At the r2SCAN, from the Fermi surface level, ScPt2Si (Cmcm) shows a ⟨ħω_p⟩ of 3.73 eV.